DFT results

| compound | symmetry | case | method | remark | result |
|---|---|---|---|---|---|
| intermetallic Sc3Zr3OsSn2 | P-62m | - | a learned potential, at 300 K with vibrations, on a structure that the potential relaxed and DFT didn't | - | vibrationally corrected equilibrium volume at 300 K (machine learning interatomic potential) 22.05 Å³/atom |
| LiCaP (lithium calcium phosphide) | Pnma | - | r2SCAN+rVV10 | - | heat of formation -1.21 eV/atom |
| Li2MnO2F | C2/m | - | r2SCAN+U | - | net magnetic moment μ 0.00 Bohr magnetons per atom |
| Hf4In3C2Cl2 | P-3m1 | - | r2SCAN+rVV10 | - | spin polarization of the current (negative for minority spin) 0.0 %; root mean square Fermi velocity 7.05 10⁵ m/s; minimum directional plasma frequency 0.29 eV; ρλ product 30.4 10⁻¹⁶ Ω m²; resistivity–mean free path product along the most favorable axis 20.4 10⁻¹⁶ Ω m²; ħω_p (largest principal component) 4.36 eV |
| Ba2ZnSb2 (barium zinc antimonide) | Ibam | - | r2SCAN+rVV10 | - | heat of formation -1.07 eV/atom |
| HfTiInN (hafnium titanium indium nitride) | P-3m1 | - | DFT-r2SCAN | - | density ρ 9.46 g/cm3; decomposition energy ΔEd (compound minus competing phases) 15 meV/atom; atomization energy per atom 5.72 eV/atom; total DOS at the Fermi energy 0.41 per eV per atom |
| KSbO2 | C2/c | - | HSE06, of the electrons alone, at long wavelengths | - | double refraction 0.247; refraction index 1.815 |
| K2PtTe2 (potassium platinum telluride) | Immm | - | r2SCAN, of the electrons alone, at long wavelengths | - | double refraction 1.144; refraction index 2.542 |
| chalcopyrite CuGaTe2 | - | temperature: 300 | DFT-r2SCAN | - | r2SCAN-BTE phonon thermal conductivity at 300 K, maximised over all directions 11.79 W/(m·K); mean κ_lat at 300 K with no phonon–isotope scattering (r2SCAN phonon BTE) 12.01 W/(m·K); four-phonon scattering fraction for heat-carrying modes at 300 K from the Boltzmann transport equation with r2SCAN 15 %; MFP below which phonons contribute 50% of κ_lat at 300 K (r²SCAN, BTE) 177.2 nm |
| CrSI | F-43m | - | r2SCAN+rVV10 | - | heat of formation -0.81 eV/atom |
| SnClF | P212121 | - | r2SCAN+rVV10 | - | heat of formation -1.84 eV/atom |
| Cu3TaTeSe3 | R3m | - | r2SCAN, averaged at 300 K | - | direction-averaged hole mass 0.71 m_0 |
| ThOsPO | P4/nmm | - | DFT-PBEsol | - | thermal pressure coefficient at 300 K (PBEsol) 3.70 MPa/K; magnitude of the PBEsol mean coefficient of linear thermal expansion αL at 300 K 6.9 ppm/°C |
| Sr3GaGeN2 | P21/m | - | r2SCAN+rVV10 | - | spin polarization of the current (negative for minority spin) 0.0 %; root mean square Fermi velocity 6.05 10⁵ m/s; minimum directional plasma frequency 0.42 eV; ρλ product 30.3 10⁻¹⁶ Ω m²; resistivity–mean free path product along the most favorable axis 10.4 10⁻¹⁶ Ω m²; largest intraband plasma frequency 5.48 eV |
| CaBC7 | P-6m2 | - | DFT-PBEsol | - | net magnetic moment μ 0.00 Bohr magnetons per atom |
| LaNiGe2Si | I4mm | - | DFT-r2SCAN | - | density ρ 6.79 g/cm3; decomposition energy ΔEd (compound minus competing phases) 42 meV/atom; atomization energy per atom 4.84 eV/atom; total DOS at the Fermi energy 0.22 per eV per atom |
| Y2OsBr2 (yttrium osmium bromide) | R3m | no spin | rev-vdW-DF2 | - | density ρ 6.47 g/cm3; total DOS at the Fermi energy 0.393 per eV per atom |
| Ruddlesden–Popper Cs2SnI2Cl2 | I4/mmm | - | r2SCAN+rVV10 | - | volume 41.5 Å³/atom |
| Co3PtN (cobalt platinum nitride) | Pm-3m | - | r2SCAN, from the Fermi surface | - | ⟨ωp⟩ 3.58 eV |
| NaHS | R3m | - | rev-vdW-DF2 | - | net magnetic moment μ 0.00 Bohr magnetons per atom |
| YPdGe2 (yttrium palladium germanide) | Immm | - | DFT-r2SCAN | - | heat of formation -0.80 eV/atom |
| Li2MgCl4 (lithium magnesium chloride) | R-3 | - | DFT-r2SCAN | - | heat of formation -2.06 eV/atom |
| intermetallic BaSn3 | P63/mmc | - | DFT-r2SCAN | - | phonon-limited resistivity along the most conductive direction at 300 K 18.27 μΩ·cm; resistivity anisotropy ρ_max/ρ_min 6.17; phonon contribution to the resistivity at 77 K (Ziman formula, r2SCAN meta-GGA) 9.43 μΩ·cm; r2SCAN phonon-limited TCR at 300 K 0.339 % per K; Drude relaxation time at 300 K (r2SCAN) 4.3 fs; r2SCAN plasma frequency 5.24 eV |
| TiIr3B (titanium iridium boride) | Pm-3m | - | DFT-r2SCAN | the magnetic order is undecided | net magnetic moment μ 0.00 Bohr magnetons per atom |
| RaMg2Sb2 (radium magnesium antimonide) | P-3m1 | - | r2SCAN+rVV10 | - | volume 33.4 Å³/atom |
| intermetallic Ca2AcPd | Pnma | - | DFT-r2SCAN | - | volume 33.8 Å³/atom |
| LiSrGe2 (lithium strontium germanide) | Pnma | - | r2SCAN+rVV10 | - | net magnetic moment μ 0.00 Bohr magnetons per atom |
| NaTaO3 (sodium tantalum oxide) | R-3c | - | r2SCAN+rVV10, averaged at 300 K | - | direction-averaged hole mass 3.839 m_0 |
| RbHI2 | I4/mcm | - | DFT-HSE06 | - | calculated bandgap energy 4.71 eV |
| ScZr2O5Br | Pmmn | - | r2SCAN+D4 | - | heat of formation -3.52 eV/atom |
| intermetallic LiMg2AgIn2 | Pmma | - | DFT-r2SCAN | - | heat of formation -0.17 eV/atom |
| MgMnI5 (magnesium manganese iodide) | Cm | - | r2SCAN+rVV10 | - | net magnetic moment μ 0.57 Bohr magnetons per atom |